Computed values

We ran rev-vdW-DF2 on transfer of a N(CH$_{3}$)$_{2}$ ligand from adsorbed Al(N(CH$_{3}$)$_{2}$)2(EtCp) to the Al/Ru-terminated RuAl(110) surface, leaving Al(N(CH$_{3}$)$_{2}$)(EtCp)* and found that its d(Al–N) at the transition state for the bond being cleaved is 2.56 Å, its TS imaginary mode frequency with a frozen slab (absolute value) is 290 cm-1, its net Bader charge of the adsorbate at the transition state is -0.46 e and its ΔZPE‡ (forward) is -0.09 eV.